Simulation summary

* scheelite-type BaWO4 (I41/a), +6.75% shear strain between [001] and [110]: mBEEF (remark: doubtful) hole conductivity effective mass (directional harmonic mean) 3.394 m0
* InGaAl5Sb7 (No. 160): DFT-r2SCAN hole conductivity effective mass (directional harmonic mean) 0.214 m0, arithmetic mean of the Voigt and Reuss shear moduli 30.99 GPa, E_Hill 77.90 GPa, single-crystal elastic constant C11 99.84 GPa, single-crystal elastic constant C12 32.77 GPa
* PbSb2O6 (No. 162), uniaxial [1-100] strain of -0.75%: DFT-PBEsol hole conductivity effective mass (directional harmonic mean) 0.669 m0, total energy per atom referenced to zero strain 0.422 meV per atom, uniaxial stress σ (positive in tension) -1.128 GPa
* Tl2H4AsPO8 (No. 5), at the lattice parameters of Cs2H4AsPO8: DFT-r2SCAN (remark: doubtful) hole conductivity effective mass (directional harmonic mean) 3.428 m0